## GeSi₂C₃ (Cm), biaxially strained by +1% in the (001) plane
HSE03 results
computed bandgap: 1.0 eV

## Zr2Ti3VC6 (P4/mmm)
HSE06 results
computed bandgap: 0.0 eV